DFT results

Rb2AsP2 (Fmmm), neutral As vacancy, 30-atom cell, from the pure elements by PBEsol → formation energy 1.63 eV
PbCuK2N6O12 (Fmmm, #69), neutral Pb antisite on the K site, relative to the pure elements, supercell of 44 atoms by r2SCAN → formation energy 2.58 eV